First-principles data

monoclinic Al2Ba3Sb4 in C2/m, monoclinic
functional: r2SCAN+rVV10
volume-specific absorption cross-section σ_abs/V of a small sphere in H₂O (400–700 nm): 8.1 μm²/μm³
volume-specific absorption cross-section σ_abs/V of a small sphere in H₂O (700–1350 nm): 1.7 μm²/μm³

Fe(C4H4N8)(SCN)2·2H2O in P-1
functional: r2SCAN+rVV10
45 component of the elastic stiffness tensor in Voigt notation: 20.6 GPa
46 component of the elastic stiffness tensor in Voigt notation: 13.3 GPa
56 component of the elastic stiffness tensor in Voigt notation: 2.5 GPa